{"compound": "Zr4SbC2As", "space_group": "#187", "method": "PET-OMAD-S (machine-learned potential)", "lowest optical phonon at the zone centre (negative if imaginary) [cm⁻¹]": 91.50}